Computed values

At the r2SCAN+D3(BJ)-ATM level, Mg substituting for Si in A15 Nb3Si (Pm-3n) (1 in 8) shows a density of states within about 0.4 eV of the Fermi level of 1.036 states/eV per atom.

According to HISS, the Mg-Au-Zn compound Mg₃AuZn₈ (R3m, No. 160) has a density of states within about 0.4 eV of the Fermi level of 0.209 states/eV per atom.

At the HSE06 level, CsCl-type RuSi (Pm-3m) shows a density of states within about 0.4 eV of the Fermi level of 0.119 states/eV per atom.

At the HSE06 level, W substituting for V in Nb6VPd (I4/mmm) (1 in 4) shows a density of states within about 0.4 eV of the Fermi level of 0.741 states/eV per atom.

According to r2SCAN+D3(BJ), a neutral Al vacancy (next to 6 Al and 6 Ti) in Ti3Mo2Al2C3 (R3m) (40-atom cell) has a density of states within about 0.4 eV of the Fermi level of 0.514 states/eV per atom.

According to HSE06, the Ta-Nb-Au compound Ta₄NbAu (Amm2, No. 38) has a density of states within about 0.4 eV of the Fermi level of 0.674 states/eV per atom and an energy of mixing from Nb5Au and Ta5Au in the Cmmm structure of -12.97 meV/atom.

According to HSE06, ordered In₂BiSe₀.₇₅S₀.₂₅ (C222, No. 21) has a density of states within about 0.4 eV of the Fermi level of 0.269 states/eV per atom.

According to PBEsol, a neutral vacancy on the Pt sublattice (site 1 of 5) in Ru-Pt-Pd compound RuPt₁₄Pd (P4/mmm, No. 123) (cell size N_atoms = 32) has a density of states within about 0.4 eV of the Fermi level of 1.407 states/eV per atom.

According to r²SCAN, Ta at the Nb position in La-Nb-Fe compound LaNb₂Fe₉ (C2/m, No. 12) (site fraction 1/6) has a density of states within about 0.4 eV of the Fermi level of 0.768 states/eV per atom, a spin polarisation near the Fermi level of -9.40 %, a net spin moment of the cell of 55.95 μB and a largest spin moment on one atom of 2.720 μB.

At the r²SCAN level, Ni at the Cu position (site 2 of 4) in ordered Sr₀.₂₅Ca₀.₇₅Cu (P3m1, No. 156) (site fraction 1/16) shows a density of states within about 0.4 eV of the Fermi level of 0.586 states/eV per atom.

According to r²SCAN, Se at the O position (site 2 of 3) in Ba₆O₅F (C2/m, No. 12) (site fraction 1/15) has a density of states within about 0.4 eV of the Fermi level of 0.193 states/eV per atom.

According to PBEsol, Ca substituting for Pt in PtCoO2 (R-3m) (14.3% Ca) has a density of states within about 0.4 eV of the Fermi level of 0.234 states/eV per atom.

At the BEEF-vdW level, copper gallium telluride (CuGa₂Te₄) (P-42m, No. 111) shows a density of states within about 0.4 eV of the Fermi level of 0.444 states/eV per atom.

According to MGGAC, Ag substituting for Au (site 2 of 3) in Sr2Au4ZnAl3 (P-4m2) (5% Ag) has a density of states within about 0.4 eV of the Fermi level of 0.466 states/eV per atom.

According to PBEsol, As substituting for S (site 3 of 3) in Ag2GaS3 (Cc) (1 in 24) has a density of states within about 0.4 eV of the Fermi level of 0.498 states/eV per atom.

At the HSE06 level, a neutral vacancy on the Cu sublattice (4-fold site) in magnesium copper oxide (MgCu₂O₄) (Imma, No. 74) (cell size N_atoms = 28) shows a density of states within about 0.4 eV of the Fermi level of 0.097 states/eV per atom, a spin polarisation near the Fermi level of -94.18 %, a net spin moment of the cell of 5 μB and a largest spin moment on one atom of 0.846 μB.